Relaxed structures from a DFT study of the gas-phase abstraction Ru(dmbd)(CO)3 + Br → Ru(CH3C(CH2)C(CH2)CH2)(CO)3 + HBr; dmbd: 2,3-dimethylbutadiene

They can include metastable forms and fragments. Learned potentials proposed many of the starting structures.

The reactants' complex (1 Br, 9 C, 10 H, 3 O and 1 Ru atoms, doublet), relaxed in ωB97X-D3(BJ):
24
pbc="F F F"
Ru 0.903 0.858 0.987
C 1.253 -0.795 -0.556
H 1.893 -1.588 -0.159
H 1.653 -0.214 -1.389
C -0.114 -0.852 -0.307
C -0.686 -2.017 0.474
H -1.106 -2.736 -0.249
H -1.503 -1.724 1.147
H 0.089 -2.534 1.059
C -1.102 -0.038 -1.086
C -2.255 0.362 -0.52
H -2.484 0.166 0.531
H -2.993 0.93 -1.093
C -0.79 0.237 -2.535
H -0.575 -0.704 -3.066
H -1.637 0.737 -3.026
H 0.09 0.89 -2.626
C 0.456 -0.221 2.461
O 0.207 -0.837 3.392
C 0.421 2.459 1.962
O 0.209 3.422 2.53
C 2.798 0.841 1.36
O 3.913 0.844 1.587
Br 1.359 2.513 -0.876
